First-principles data

According to PBE, a Fe substitutional on Zn (Fe$_{\mathrm{Zn}}$) in ZnO (zinc monoxide) in #139 (biaxial ε$_{∥}$ = -0.8% on (001), 25% Fe) has a net spin magnetization integrated over the cell of 4.035 μB and a largest atomic spin magnetic moment of 3.502 μB.
At the r2SCAN level, a neutral missing Al atom (V$_{\mathrm{Al}}$) (next to 1 As and 3 Sb) in Al$_{3}$PAsSb in #156 (24 atoms/cell) (remark: doubtful) shows a net spin magnetization integrated over the cell of 0.000 μB and a largest atomic spin magnetic moment of 0.000 μB.
At the RPBE level, a Bi substitutional on Se (Bi$_{\mathrm{Se}}$) in Mg$_{2}$HgS$_{2}$Se in #156 (1 out of 4) (remark: doubtful: the moment doesn't fit the electron count, so bands are partly filled on this k-mesh) shows a net spin magnetization integrated over the cell of 0.555 μB and a largest atomic spin magnetic moment of 0.223 μB.
At the LDA level, a neutral S-on-Cu antisite defect (S$_{\mathrm{Cu}}$) in Cu$_{2}$SO$_{4}$ (dicopper sulfate) in #70 (28 atoms/cell) shows a net spin magnetization integrated over the cell of 1 μB and a largest atomic spin magnetic moment of 0.327 μB.
According to PBEsol, an In substitutional on Si (In$_{\mathrm{Si}}$) (next to 4 Si) in Si$_{5}$C$_{3}$ in #215 (1 out of 20) (remark: doubtful: the moment doesn't fit the electron count, so bands are partly filled on this k-mesh) has a net spin magnetization integrated over the cell of 0.852 μB and a largest atomic spin magnetic moment of 0.072 μB.
At the PBEsol level, a neutral N vacancy in CdZnC4N4S4 in I-4 (28-atom cell) shows a net spin magnetization integrated over the cell of 0.999 μB and a largest atomic spin magnetic moment of 0.336 μB.
According to PBEsol, a Re substitutional on Cr (Re$_{\mathrm{Cr}}$) in hexagonal chromium disilicide (1 out of 9) (remark: doubtful: the moment doesn't fit the electron count, so bands are partly filled on this k-mesh) has a net spin magnetization integrated over the cell of 0.842 μB and a largest atomic spin magnetic moment of 0.200 μB.
According to PBEsol, a Cr substitutional on La (Cr$_{\mathrm{La}}$) in KLaO$_{2}$ in #166 (1 out of 7) has a net spin magnetization integrated over the cell of 3 μB and a largest atomic spin magnetic moment of 2.792 μB.
According to HSE06, Sn substituting for Mn (site 1 of 2) in Mn3O4 in I41/amd (1 in 12) has a net spin magnetization integrated over the cell of 17 μB and a largest atomic spin magnetic moment of 4.426 μB.
According to r2SCAN, a neutral missing Al atom (V$_{\mathrm{Al}}$) (site 1 of 3) in InAl$_{5}$N$_{6}$ in #146 (24 atoms/cell) has a net spin magnetization integrated over the cell of 3.002 μB.
According to r2SCAN+D3(BJ), In substituting for Mo (next to 3 Se and 3 Te) in Mo2Se3Te in P3m1 (1 in 8) (remark: doubtful: the moment doesn't fit the electron count, so bands are partly filled on this k-mesh) has a net spin magnetization integrated over the cell of 0.875 μB and a largest atomic spin magnetic moment of 0.274 μB.
At the PBE level, an O substitutional on N (O$_{\mathrm{N}}$) (next to 1 P) in TiPN$_{3}$ in #38 (1 out of 18) (remark: doubtful) shows a net spin magnetization integrated over the cell of 0.331 μB and a largest atomic spin magnetic moment of 0.046 μB.
At the PBEsol level, a neutral H interstitial (H$_{\mathrm{i}}$) in Mg$_{3}$ZnO$_{4}$ in #221 (32 atoms/cell) (remark: doubtful) shows a net spin magnetization integrated over the cell of 0.414 μB and a largest atomic spin magnetic moment of 0.091 μB.
At the RPBE level, the neutral N self-interstitial (N$_{\mathrm{i}}$) in Ge$_{3}$N$_{4}$ (trigermanium tetranitride) in #159 (28 atoms/cell) shows a net spin magnetization integrated over the cell of 1 μB and a largest atomic spin magnetic moment of 0.521 μB.
According to r2SCAN+rVV10, a Co substitutional on Fe (Co$_{\mathrm{Fe}}$) in KFeSe$_{2}$ in #15 (1 out of 8) has a net spin magnetization integrated over the cell of 1 μB and a largest atomic spin magnetic moment of 3.335 μB.
According to PBE0, a F substitutional on O (F$_{\mathrm{O}}$) (site 4 of 4) in HfZrO$_{4}$ (hafnium zirconate) in #7 (with 12.5% fluorine) (remark: doubtful) has a net spin magnetization integrated over the cell of 1 μB and a largest atomic spin magnetic moment of 0.291 μB.